crystal, symmetry, case, theory, result
orthorhombic Mg3MnO4, "Pmmm, orthorhombic", "+1.6% (010) biaxial strain, out-of-plane dimension fixed", DFT-PBEsol, average nearest-neighbour interatomic distance 2.124 Å; shortest bond length from Mn to its first coordination sphere 2.129 Å; distance from manganese to the furthest atom in its first coordination sphere 2.216 Å
tetragonal Zr2AgNi3In2, "P-4m2, tetragonal", -3% axial strain in the [001] direction, DFT-HSE06, density of electronic states g(E) within roughly 0.2 eV on either side of the Fermi level 0.455 states/eV per atom; tension-positive uniaxial stress -2.598 GPa
monoclinic LaIn2BiSe4, "P2/m, monoclinic", under biaxial strain of +2.4% in the (010) plane, AM05, median energy of optical excitations 2.732 eV
tetragonal TiZnPb2, "P4/mmm, tetragonal", -, DFT-HSE06, heat of formation 0.17 eV/atom
SrPdZnAs2, I-4m2, -, DFT-PBEsol, density of electronic states g(E) within roughly 0.2 eV on either side of the Fermi level 0.442 states/eV per atom
tetragonal NiFe, "P4_2/mmc, tetragonal", P42/mmc starting geometry, DFT-r2SCAN, heat of formation -0.09 eV/atom
CuGa2PS2, I-4m2, +3% uniaxial strain along [001], revTPSS, average volume per atom 19.4 Å³/atom
trigonal WNbSi4C6, "P3m1, trigonal", -, DFT-r2SCAN, heat of formation 0.00 eV/atom